First-principles data

Formula  Space group  Case  Functional  Remark  Result
surface reaction SiH₃N(C(CH₃)(NCH₃))(CH₃)(ads) → Me-amd(ads) + SiH₃(ads) on Cu(111)  -  Me-amd: N,N'-dimethylacetamidinate  optB88-vdW//rev-vdW-DF2  not checked against measurements  reaction energy (each species adsorbed separately) -0.19 eV
amorphous phase of In-Ga-Zn-O with 2:1:2 cation stoichiometry  -  In atom (neighbours O at 2.10, 2.11, 2.11, 2.14 and 2.28 Å; nearest metal Zn at 3.11 Å; 4.27 Å from the defect) at interstitial H (charge 0; as H on metal; nearest metals Zn at 1.7 Å, In at 2.0 Å, Zn at 3.1 Å, In at 3.2 Å and Ga at 3.3 Å)  r2SCAN  a learned potential made the glass; the structure isn't a minimum in HSE06; this method's Ga and In couplings were 30 to 70% too small in two measured radicals; the isotropic part lacks core polarization; this form is never the stable one in HSE06  isotropic ¹¹⁵In hyperfine coupling -97.0 MHz; principal ¹¹⁵In hyperfine value (smallest in size) -94.0 MHz; principal ¹¹⁵In hyperfine value (middle in size) -98.0 MHz; principal ¹¹⁵In hyperfine value (largest in size) -98.0 MHz
alpha-quartz silica  P3₂21  Sn-for-Si substitution adjacent to a Li interstitial defect (Sn_Si–Liᵢ), charge +1, atom: Li with 4 O at 1.96 to 1.97 Å and 1 Si at 2.57 Å, part of the defect  HSE06 ΔSCF on r2SCAN geometries  such values missed their lab check, which had only other elements  core-level Li 1s binding-energy shift (relative to interstitial Li at charge +1) -0.38 eV
MgCp2 adsorbed on Si(100)-(2×1), with one OH and one H on each dimer, and every OH on the same side of the row  -  coverage 0.85 per nm², intact  rev-vdW-DF2//r2SCAN+rVV10  not checked against measurements  adsorption energy (negative if bound) -0.62 eV